Computed values

## MgCdSnS3 (P3m1)
r2SCAN+D3(BJ) results
remark: without LO-TO splitting
highest phonon wavenumber at q = 0 (without LO–TO splitting): 303 cm^-1

## AuNi4Lu (F-43m, No. 216)
r²SCAN results
remark: without LO-TO splitting
highest phonon wavenumber at q = 0 (without LO–TO splitting): 330 cm^-1